{"compound": "monoclinic HfO2", "space_group": "P21/c", "system": "interstitial Hf, charge +1, spin 1/2, about C1 symmetry, nucleus: O with 4 Hf at 2.11 to 2.23 Å, 2.14 Å from the atom with the most spin", "method": "DD-PBE0 on HSE06 geometries", "isotropic ¹⁷O hyperfine coupling a [MHz]": -0.08, "axial ¹⁷O hyperfine coupling b (A∥ = a + 2b) [MHz]": -4.35, "quadrupole coupling eQVzz/h of ¹⁷O [MHz]": 1.25, "net spin on the atom (in its Voronoi cell) [electrons]": 0.052}